First-principles data

an S vacancy with added H near the interface of amorphous Al2O3 on monolayer MoS2, 1.5 Å into the monolayer MoS2 from interface 1 by r²SCAN+rVV10 (remark: one site in one model; not checked against measurements) → binding energy (positive if bound) relative to interstitial H 1.0 Å into the amorphous Al2O3 (Fermi level at mid-gap of monolayer MoS2) -0.53 eV